Computed values

Formula & Method & Remark & k_AF (T = 300 K) [W/mK] & Thermal diffusivity κ/(ρc) at 300 K [mm²/s] \\
\hline
non-crystalline C-B-N (5 at.% B and 5 at.% N, balance C, mass density 3.092 g cm⁻³) & r²SCAN+rVV10 & a learned potential made the glass; this method failed its lab check; its conductivities tend to be low & 2.22 & 1.08 \\
non-crystalline SiB0.63C0.222 (mass density 2.315 g cm⁻³) & r²SCAN+rVV10 & a learned potential made the glass; this method failed its lab check; its conductivities tend to be low & 0.809 & 0.412 \\
non-crystalline (Si0.9Zr0.1)O2 & r²SCAN+rVV10 & a learned potential made the glass; the cells have voids; this method failed its lab check; its conductivities tend to be low & 0.872 & 0.515 \\
non-crystalline SbSe4 & r²SCAN+rVV10 & a learned potential made the glass; this method failed its lab check; its conductivities tend to be low & 0.142 & 0.108 \\
amorphous Zn38Ga37In25 oxide & r²SCAN+rVV10 & a learned potential made the glass; this method failed its lab check; its conductivities tend to be low & 0.771 & 0.302 \\
amorphous Sb15Si15Se70 & r²SCAN+rVV10 & a learned potential made the glass; this method failed its lab check; its conductivities tend to be low & 0.131 & 0.106 \\
non-crystalline Si0.247C0.753:H (11 at.% H, mass density 2.117 g cm⁻³) & r²SCAN+rVV10 & a learned potential made the glass; this method failed its lab check; its conductivities tend to be low & 0.974 & 0.565 \\
non-crystalline Si15.2Al11.8Hf11O45.9N16.1 & r²SCAN+rVV10 & a learned potential made the glass; this method failed its lab check; its conductivities tend to be low & 0.777 & 0.360 \\
non-crystalline zinc silicon tin oxide (Zn0.75Si0.17Sn0.08O1.25) & r²SCAN+rVV10 & a learned potential made the glass; this method failed its lab check; its conductivities tend to be low & 0.707 & 0.280 \\
non-crystalline hafnium aluminum zirconium silicon oxide (Hf0.46Al0.25Zr0.17Si0.12O1.875) & r²SCAN+rVV10 & a learned potential made the glass; this method failed its lab check; its conductivities tend to be low & 0.869 & 0.350 \\
amorphous Ti57La31Al12 oxide & r²SCAN+rVV10 & a learned potential made the glass; this method failed its lab check; its conductivities tend to be low & 0.912 & 0.378 \\
amorphous Zr41Hf37La22 oxide & r²SCAN+rVV10 & a learned potential made the glass; this method failed its lab check; its conductivities tend to be low & 0.819 & 0.342 \\
amorphous Zr87Ti13 oxide & r²SCAN+rVV10 & a learned potential made the glass; this method failed its lab check; its conductivities tend to be low & 1.10 & 0.426 \\
non-crystalline Ge-Se-Te-Sb (27 at.% Se, 18 at.% Te and 5 at.% Sb, balance Ge) & r²SCAN+rVV10 & a learned potential made the glass; this method failed its lab check; its conductivities tend to be low & 0.184 & 0.130 \\
amorphous Si75Al25 oxide & r²SCAN+rVV10 & a learned potential made the glass; this method failed its lab check; its conductivities tend to be low & 0.918 & 0.533 \\
non-crystalline Ge3SbSe6 & r²SCAN+rVV10 & a learned potential made the glass; this method failed its lab check; its conductivities tend to be low & 0.169 & 0.125 \\
amorphous Hf50Zr34Al16 oxynitride with 23% N & r²SCAN+rVV10 & a learned potential made the glass; this method failed its lab check; its conductivities tend to be low & 0.850 & 0.342 \\
amorphous Al50Si50 oxynitride with 10% N & r²SCAN+rVV10 & a learned potential made the glass; this method failed its lab check; its conductivities tend to be low & 1.12 & 0.538 \\
non-crystalline titanium aluminum zirconium silicon oxide (Ti0.59Al0.18Zr0.18Si0.05O1.91) & r²SCAN+rVV10 & a learned potential made the glass; this method failed its lab check; its conductivities tend to be low & 1.13 & 0.449 \\
non-crystalline Ge-As-Se (33 at.% As and 32 at.% Se, balance Ge) & r²SCAN+rVV10 & a learned potential made the glass; this method failed its lab check; its conductivities tend to be low & 0.196 & 0.130 \\
non-crystalline silicon lanthanum titanium oxide (Si0.67La0.19Ti0.14O1.905) & r²SCAN+rVV10 & a learned potential made the glass; this method failed its lab check; its conductivities tend to be low & 0.703 & 0.375 \\
non-crystalline IGO (In:Ga = 57:43) & r²SCAN+rVV10 & a learned potential made the glass; this method failed its lab check; its conductivities tend to be low & 0.800 & 0.319 \\
non-crystalline Ti-Mg-O (cation ratio Ti:Mg = 88:12) & r²SCAN+rVV10 & a learned potential made the glass; this method failed its lab check; its conductivities tend to be low & 1.28 & 0.476 \\
non-crystalline lanthanum strontium oxide (La0.72Sr0.28O1.36) & r²SCAN+rVV10 & a learned potential made the glass; this method failed its lab check; its conductivities tend to be low & 0.698 & 0.350 \\